α-cristobalite SiO2(101) with OSiMe3 and OH coverages of 2.4 and 2.4 nm⁻², O atom (in C2HF3O2; bonded to C, and to Si of the surface) of reacted CF3COOH (turned into C3H4F3O2 (with CH3 from the slab, on Si)), coverage 0.61 × 10¹⁴ cm⁻² / r²SCAN ΔSCF on r²SCAN+rVV10 geometries (remark: its lab check passed, but had no case like this; one of several forms of this termination; other products may be lower) / O 1s XPS binding energy referred to the vacuum level of the surface before adsorption and calibrated to a single measured peak: 537.13 eV / oxygen 1s core-electron binding energy shift (ΔCEBE) from the same level in the substrate: -0.14 eV / initial-state part of BE(O 1s) − BE(substrate O 1s): -0.09 eV / final-state component of the O 1s CLS (referenced to the substrate line): -0.05 eV
hydroxylated α-Al2O3(0001), with 15.3 bridging OH per nm², surface O atom (bonded to H and 2 Al, and to Al of the adsorbate; donating 2 H bonds to O; 0.2 Å above the adsorbate-free surface's top heavy atom) beside intact adsorbed AlMe2F, coverage 0.73 per nm² / PBEsol ΔSCF on r²SCAN+rVV10 geometries (remark: its lab check passed, but had no case like this) / O 1s XPS binding energy referred to the vacuum level of the surface before adsorption and calibrated to a single measured peak: 536.48 eV / oxygen 1s core-electron binding energy shift (ΔCEBE) from the same level in the substrate: 2.14 eV
a-HfO2 functionalized with OH at 6.7 groups/nm², surface O atom (bonded to H and 2 Hf, and to Hf of the adsorbate; donating an H bond to O; 2.5 Å below the adsorbate-free surface's top heavy atom) beside intact adsorbed HfF4, coverage 0.84 × 10¹⁴ cm⁻² / r²SCAN ΔSCF on r²SCAN+rVV10 geometries (remark: its lab check passed, but had no case like this; one small patch, and a learned potential made the glass) / O 1s XPS binding energy referred to the vacuum level of the surface before adsorption and calibrated to a single measured peak: 535.72 eV / oxygen 1s core-electron binding energy shift (ΔCEBE) from the same level in the substrate: 1.37 eV / initial-state part of BE(O 1s) − BE(substrate O 1s): 0.75 eV / final-state component of the O 1s CLS (referenced to the substrate line): 0.62 eV
Ir(111), with a quarter layer of O in fcc hollows (2×2), O atom (bonded to 3 Ir of the surface) of reacted N2O (split into N2 (on Ir) and O (on Ir)), coverage 0.98 per nm² / PBEsol ΔSCF on r²SCAN+rVV10 geometries (remark: other products may be lower) / O 1s XPS peak position on a Fermi-referenced binding-energy scale calibrated with one measured line: 530.20 eV